| crystal | functional | remark | surface reaction energy ΔE, each adsorbate in its own cell [eV] |
|---|---|---|---|
| CHCHCHCHCHO* → CHCHCCHCHO* + H* on Ru(0001) | rev-vdW-DF2 | not checked against measurements | -0.32 |